DFT results

Calculations on EuLaPd$_{2}$Sb$_{2}$ [No. 164] with DFT (r2SCAN) yield a lowest optical phonon at the zone centre (negative if imaginary) of 31.04 cm⁻¹.

Calculations on HfAg$_{5}$ [No. 123] with PET-OMat-S (machine-learned potential) yield an elastic constant C44 of 44.26 GPa, a Poisson's ratio (Hill average) of 0.386, a longitudinal speed of sound in a polycrystal of 3.323 km/s, a transverse speed of sound in a polycrystal of 1.434 km/s and an elastic Debye temperature of 182.7 K.

Calculations on Na$_{2}$ScBiS$_{4}$ [No. 10] with DFT-PBEsol yield a lowest optical phonon at the zone centre (negative if imaginary) of 75.63 cm⁻¹, a mean electronic relative permittivity of 7.257 and a long-wavelength refractive index (mean over directions) of 2.694.

With DFT (r2SCAN), we obtain for SrCuN [No. 131] (remark: without LO-TO splitting) a highest zone-center phonon of 630 cm⁻¹.

Calculations on Co$_{2}$Sn$_{3}$ [No. 164] with SevenNet-l3i5 (machine-learned potential) yield a shear modulus (Hill average) of 23.19 GPa, a Young's modulus (Hill average) of 64.28 GPa, an elastic constant C11 of 122.8 GPa, an elastic constant C12 of 78.07 GPa, an elastic constant C13 of 79.00 GPa and an elastic constant C33 of 127.0 GPa.

With hybrid DFT (HSE06), we obtain for CrCo$_{2}$Al [No. 225] (-1% equibiaxial strain in (001)) a computed band gap of 0.00 eV. Experimentally, unstrained CrCo2Al (L2_1, Fm-3m) has a band gap of 0 eV (metallic, no gap).

With hybrid DFT (HSE06), we obtain for Cs$_{2}$ZnCl$_{5}$ [No. 123] a density of states within about 0.4 eV of the Fermi level of 1.003 states/eV per atom, an elastic constant C11 of -18.83 GPa, an elastic constant C12 of 40.69 GPa, an elastic constant C13 of 8.70 GPa, an elastic constant C33 of 29.00 GPa and an elastic constant C44 of 7.87 GPa.

Calculations on MnBi$_{2}$ [No. 58] (fixed MnSb$_{2}$ cell) with hybrid DFT (HSE06) (remark: doubtful: it relaxed to a cell whose proportions differ from the given one's by over 8%) yield a computed band gap of 0.00 eV.